## neutral complex [Ba(HO2)(OH)(H2O)6] in water, distorted dodecahedral, singlet, ligand bound by 1 O, protonated at O; ligand, in any protonation state: peroxide
ωB97M-V/SMD//B3LYP-D4 with no outer waters results
WBI(Ba–O_ligand): 0.04
Ba–hydroxido Wiberg BO: 0.06
max Wiberg BO for Ba–aqua bonds: 0.04